Within a search for surface states (r²SCAN), scheelite-type yttrium orthoarsenate (face: (0 0 1), atoms: as cut) is found to have a theoretical electronic gap of the surface of 4.61 eV.
Within a search for surface states (r²SCAN), orthorhombic cadmium silicon diarsenide (Pna2<sub>1</sub>) (remark: may differ on a face or cut of like energy) is found to have a theoretical electronic gap of the surface of 1.19 eV.
monoclinic Cu<sub>2</sub>Ga<sub>2</sub>MoO<sub>16</sub>W<sub>3</sub> (Pc) was studied in a search for surface states (r²SCAN), where its theoretical electronic gap of the surface equals 0.67 eV.